DFT results

Formula & Symmetry & System & Theory & Remark & Formation energy [eV] \\
\hline
Ni5Ga2Sb & I4/mmm & neutral Sb-on-Ga antisite, 32-atom cell, from the pure elements & PET-OMat-S (machine-learned potential) & - & 1.53 \\
Pb3Sn2Se4Te & Cm & neutral Pb-on-Sn antisite (next to 6 Se), 30-atom cell, from the pure elements & PBEsol+SOC & doubtful: it includes the strain energy of another functional's geometry & -0.13 \\
Ra$_{2}$ZnTeO$_{6}$ & Fm$\bar{3}$m & neutral lithium at an interstitial site (Li$_{\mathrm{i}}$), 30-atom supercell, elemental reference states & r²SCAN & - & 0.44 \\
Mg$_{5}$La$_{6}$Ag & Cmmm & neutral lanthanum vacancy (V$_{\mathrm{La}}$) (14-fold site), 36-atom supercell, elemental reference states & r2SCAN+SOC & doubtful: it includes the strain energy of another functional's geometry & 1.92 \\
CdHg6Te7 & P1 & neutral Hg interstitial, 28-atom cell, from the pure elements & mBEEF & doubtful: it includes the strain energy of another functional's geometry & 1.69 \\
Sc$_{6}$Ag$_{5}$Cu & Immm & neutral antisite silver on the scandium sublattice (Ag$_{\mathrm{Sc}}$) (next to 7 Ag, 1 Cu and 6 Sc), 24-atom supercell, elemental reference states & r²SCAN & - & 0.69 \\
Zr$_{4}$IrPt & P4/mcc & neutral iridium vacancy (V$_{\mathrm{Ir}}$), 24-atom supercell, elemental reference states & GGA-PBEsol & - & 3.39 \\
Cs$_{3}$Li$_{3}$As$_{2}$ & R$\bar{3}$m & neutral cesium vacancy (V$_{\mathrm{Cs}}$) (18-fold site), 32-atom supercell, elemental reference states & r2SCAN+rVV10 & doubtful: it includes the strain energy of another functional's geometry & 1.99 \\
WIr$_{7}$ & Fm$\bar{3}$m & neutral iridium vacancy (V$_{\mathrm{Ir}}$) (next to 12 Ir), 32-site supercell, μ_Ir at the Ir-rich limit & OFR2 & doubtful: it includes the strain energy of another functional's geometry & 1.99 \\
Mg$_{2}$ScGe & P4/mmm & neutral antisite magnesium on the germanium sublattice (Mg$_{\mathrm{Ge}}$), 32-atom supercell, elemental reference states & r²SCAN & - & 1.69 \\
FeCoNiB3 & Cm & neutral B vacancy (site 4 of 6), 36-atom cell, from the pure elements & GGA-PBEsol & - & 0.96 \\
Zr4NbCN4 & Cm & neutral C interstitial, 30-atom cell, from the pure elements & r²SCAN & doubtful: the cells may differ in a second way, such as a distortion that only some of them made, so their differences needn't come from the stated change & 4.06 \\